Q: What does r²SCAN+rVV10 give for PtTe2I6 (#2)?
A: The calculated density is 5.92 g/cm3, the energy above the convex hull of competing phases is 28 meV per atom and the cohesive energy is 2.37 eV atom⁻¹.